We ran vdW-DF2 on SiH4 adsorbed on bare W(110) (coverage 0.88 per nm², reacted: split into SiH3 (on W) and H (on W), 1 Si-H bond opened) (remark: the same calculation in r2SCAN+rVV10 missed its lab check; other products may be lower) and found that its reactive adsorption energy relative to the gas-phase molecule (negative = exothermic) is -1.74 eV. When bis(ethylbenzene)molybdenum adsorbed on a full inhibitor layer of pyridine (bound by pyridine → C5H4N* + ½ H2; 4.6 per nm²) on clean Mo(110) (supercell area of 1.54 nm²) is calculated with transition-state theory on optB88-vdW//r2SCAN+rVV10 (remark: not checked against measurements; a structure isn't fully relaxed; with estimated vibrations), the Ea(molecular desorption, 250 °C) in the Arrhenius rate law is 0.86 eV, the log10 of the molecular desorption rate constant in s⁻¹ at 150 °C is 8.1, the log10 of the molecular desorption rate constant in s⁻¹ at 250 °C is 10.1 and the log10 of the molecular desorption rate constant in s⁻¹ at 350 °C is 11.4. We ran harmonic transition-state theory on rev-vdW-DF2 on CH3CH2OH* → CH2CH2OH* + H* on ethylbenzene-precovered Ru(0001) (1.3 molecules/nm²) (1.59 nm² cell, PhEt: ethylbenzene) (remark: this method missed its lab check on clean surfaces' barriers; any barrier to entering the layer is left out) and found that its log10 γ (reaction probability per gas-phase collision with the surface, no blocking by the layer, 300 °C) is -4.5. When the extrinsic stacking fault on (0001) in ZnS (space group P63mc) (repeated every 53 Å) is calculated with HSE06 on r2SCAN geometries (remark: a shift away from the gap comes only from the repetition), the calculated BGN is 0.018 eV, the valence band edge shift with respect to the perfect crystal is -0.001 eV and the CBM shift relative to the perfect crystal is -0.020 eV. We ran r2SCAN+rVV10 on a polar o-phase (Pca21) Hf0.5Zr0.5O2 (001) layer between two grounded Co-terminated CoSi2 (001) contacts (t = 8 cation layers, ordered alloy, fluorite CoSi2 strain-matched to the film, abrupt monodomain model, P = 0 for cubic fluorite) (remark: not checked against measurements; the electrode is strained by up to 5.1%) and found that its zero-field Pz of the mid-film structure (cubic fluorite reference) is 68.6 μC/cm2, its electric displacement field at the center of the film is 71.8 μC/cm2 and its through-thickness strain in the middle of the film relative to bulk strained to the same in-plane lattice is -0.5 %. We ran DLPNO-CCSD(T)/CBS//B3LYP-D4 plus ωB97M-V/SMD solvation with no outer waters on the aqueous-phase ligand substitution [ZrCl3(H2O)4]⁺ + Cl⁻ → [ZrCl4(H2O)2] + 2 H2O (remark: the same calculation in ωB97M-V/SMD missed its lab check; the method's mean absolute error on like measurements is 9.5 log units) and found that its log stability constant (log₁₀ K) at 25 °C is 11.0. When electron-impact ion-pair formation from gas-phase Ir(C2H4)2 producing Ir(C2H4)⁻ and C2H4⁺ is calculated with ωB97M-V//ωB97X-D3(BJ) (remark: not checked against measurements; a ground state's spin is unsure; spin-contaminated), the thermochemical threshold Eth(0 K) is 11.98 eV. When the aqueous cleavage of the Si-Si bond of SiH(OSiH3)(SiH3)-SiH3 (a cluster model of silicon's native oxide) by water (neat H₂O, 3 added explicit H₂O, associative route other than the lowest-lying one located) is calculated with ωB97M-V/C-PCM//B3LYP-D4 (remark: this method missed its lab check), the ΔG‡ at 25 °C (maximum rise in G from the reactants or any prior minimum) is 118.4 kJ/mol. We ran optB88-vdW//rev-vdW-DF2 on the reaction SiFCH3* → CH3* + SiF* on Ru/Si-terminated CsCl-type RuSi(110) (remark: not checked against measurements) and found that its reaction energy for separately adsorbed reactants and products is 0.83 eV. We ran transition-state theory on r2SCAN+rVV10 on the reaction Si-O + H2O → Si-OH + H-O of one molecule with one Si-O bond in non-crystalline Al2SiO5 (one typical bond, r = 1.61 Å, θ(Si–O–Si) = 144°, nearest neighbors of attacked Si: 4 O, of leaving O: 2 Si) (remark: not checked against measurements; a learned potential made the glass; other bonds change too; the search is unsure in glasses with a metal; the highest of 2 saddles; a higher saddle may lie on the way; no tunnelling or back reaction) and found that its log₁₀ of the pseudo-first-order rate constant per bond in s⁻¹, in equilibrium with gas at 1 bar and 400 °C is -5.9 and its log₁₀ of the pseudo-first-order rate constant per bond in s⁻¹, in equilibrium with gas at 1 bar and 900 °C is -0.1. When an O vacancy near the interface of SiO2 on Si3N4 (5.2 Å into the amorphous SiO2 from interface 2, at a site bonded to 2 Si) is calculated with DFT-HSE06 (remark: one site in one model), the net spin moment, q = +1 is 1 μB, the minimum silicon–silicon separation across the vacancy in the +1 charge state is 4.16 angstrom and the maximum Hirshfeld spin moment on a single atom (Si), charge state +1 is 0.65 μB. When the solution-phase reaction H2O + In(OH)2(NHInF(OH)(H2O))(H2O) → In(OH)2(NH2)(H2O) + InF(OH)2(H2O) (H2O solvent) (undissociated solutes at 1 mol L⁻¹ in pure water, no explicit solvent molecules) is calculated with LC-ωPBE-D3(BJ)/SMD//B3LYP-D4 (remark: checked against only a few measurements), the Gibbs free energy change for the reaction at 25 °C is 9.4 kJ/mol.